DFT results

r2SCAN meta-GGA gives Cs2PbF6 (P-3m1) a self-trapping energy EST of a hole of 1.69 eV and a separation between the STH level and the top of the valence band of 4.37 eV.
r2SCAN+rVV10 predicts that CsAcTe2 (R-3m) has a net magnetic moment μ of 0.00 μB/atom.